Crystal	Space group	Case	Functional	γ_(001) (most stable termination, Te-rich limit) [J m⁻²]	Work function Φ of the lowest-energy (001) surface termination at the Te-rich limit [eV]
Hf$_2$Te$_3$	R$\bar{3}$	face: (0 0 1), rich: Te	r2SCAN	0.01	4.63